compound & space group & system & theory & remark & result \\
\hline
Hg2AuSbF6 & R-3 & wavelength: 633, thickness: 10 & r²SCAN & - & minimum principal-axis plasma energy ħω_p,min 0.13 eV; spectral width of the transparent region above the lowest plasmon frequency 0.00 eV; reflectivity R(λ = 633 nm) 66 %; negative of the ratio of the real to the imaginary part of the permittivity at 633 nm 7.85; color coordinate L* 83; a* -4 \\
TmRh3B2 & P6/mmm & - & r2SCAN, quasi-harmonic to first order & - & average linear CTE at 300 K (r2SCAN) 10.1 10⁻⁶/K; mean linear CTE (300–1000 K, r2SCAN) 11.1 10⁻⁶/K; r2SCAN-calculated mean Grüneisen constant at 300 K 2.42; α_V B_T (300 K, r²SCAN) 6.79 MPa/K \\
NaIrS2 & R-3m & - & r2SCAN+rVV10 & - & volume 17.5 Å³ per atom \\
ZnSb2 & P4_2/mnm & - & r2SCAN+rVV10 & - & crystal density 5.06 g/cm^3; energy above the convex hull of competing phases 116 meV per atom; cohesive energy per atom 2.36 eV/atom \\
NaLi2Sb & Fm-3m & - & r²SCAN & - & E_form -0.70 eV/atom \\
Na5AlS4 & P-42m & - & HSE06 & - & computed band gap E_g 3.56 eV \\
Zr2N2S & P-3m1 & - & r²SCAN & - & crystal density 5.52 g/cm^3; energy above the convex hull of competing phases 11 meV per atom; cohesive energy per atom 6.75 eV/atom \\
Li4SrSb2 & R-3m & - & r2SCAN+rVV10 with independent particles and HSE06's gap, where absorption reaches 1 per μm & by direct transitions alone, 1.16 eV above the indirect gap & photon energy at which the absorption coefficient reaches 1 μm⁻¹ 2.33 eV \\
Y2Zr3O9 & P1 & - & HSE06 & - & static k value 28.5 \\
Li2Pb2Te3 & R-3m & - & r²SCAN & - & crystal density 6.42 g/cm^3; energy above the convex hull of competing phases 10 meV per atom; cohesive energy per atom 3.02 eV/atom \\
PdZrSe2S2 & R-3m & - & r2SCAN+rVV10 & - & E_form -1.03 eV/atom \\
Al3Ge5Si2As2 & P-4m2 & - & PBEsol, at 300 K with vibrations & - & mean atomic volume at T = 300 K from the PBEsol functional with lattice vibrations 22.57 Å³ per atom \\
Li2ZnTeSe & R3m & - & r²SCAN & - & net magnetic moment μ 0.00 Bohr magnetons per atom \\
Li2Si5O11 & C2 & - & r²SCAN & - & crystal density 2.24 g/cm^3; energy above the convex hull of competing phases 19 meV per atom; cohesive energy per atom 6.12 eV/atom \\
LiAlS2 & P4_12_12 & - & HSE06 & - & computed min. direct gap 4.99 eV \\
ordered AgCd0.5Zn0.5 & Fm-3m & - & r²SCAN & - & computed band gap E_g 0.00 eV \\